Simulation summary

Calculations on the etch step (*O)3SiCl + HCl(g) → (*O)2SiCl2 + *OH (HCl breaking the Si-O back bond) on a-SiO$_2$ (4.1 OH/nm²) (at the Si that starts bonded to O at 1.61, O at 1.62, O at 1.64 and Cl at 2.04 Å, whose 1.64 Å bond breaks, 1.45 nm² cell) with rev-vdW-DF2//r²SCAN+rVV10 (remark: r2SCAN+rVV10 missed its lab check on barriers; one patch of a glass that a learned potential made; one site of one small amorphous model; the reference surface relaxed to a lower form; the surface is metastable, as it has a lower form) yield a ΔE‡ relative to the adsorbed reactants of 1.24 eV, a saddle-point energy relative to the separated-reactant asymptote of 0.80 eV and a back-reaction barrier of 1.42 eV. With HSE06-D3(BJ)//r²SCAN+rVV10, we obtain for the reaction Si2H6 → SiH2(SiH3)* + H* (opening one of the surface's Si-Si bonds) on Cl-terminated Si(100)-(2×1), one Cl per surface dimer atom (1.18 nm² cell) (remark: r2SCAN+rVV10 missed its lab check on barriers; a higher saddle may lie on the way; a lower, reacted state exists) a transition-state energy relative to the adsorbed state of 2.08 eV.